{"compound": "fluorinated bixbyite In2O3(111) surface (10.1 F/nm²)", "system": "surface In atom (bonded to 3 O and 3 F; 1.9 Å below the surface's top heavy atom; one of 3 alike)", "method": "PBEsol ΔSCF on r2SCAN+rVV10 geometries", "remark": "its lab check passed, but had no case like this; one of several forms of this termination; its calibration, in a metal, may not carry over", "core-level In 3d5/2 binding energy (from the vacuum level, calibrated to one measured line) [eV]": 451.15}
{"compound": "amorphous InGaZnO4 with 6.9 OH per nm²", "system": "surface In atom (bonded to 5 O, and to O of the adsorbate; 1.2 Å below the adsorbate-free surface's top heavy atom) beside the adsorbed product of the step O-ZrCl3* + H2O → O-ZrCl2(OH)* + HCl (earlier: ZrCl4 binds at O-H and loses Cl as HCl), coverage 0.86 per nm²", "method": "PBEsol ΔSCF on r2SCAN+rVV10 geometries", "remark": "its lab check passed, but had no case like this; one small patch, and a learned potential made the glass; the surface is metastable, as it has a lower form; its calibration, in a metal, may not carry over; the product may have lower forms", "core-level In 3d5/2 binding energy (from the vacuum level of the adsorbate-free surface, calibrated to one measured line) [eV]": 449.03}